r²SCAN run on GaIr2TiY (I-4m2) finished: atomic volume = 18.4 Å³/atom
r²SCAN run on AlGe3Tb2 (Pnma) finished: atomic volume = 21.1 Å³/atom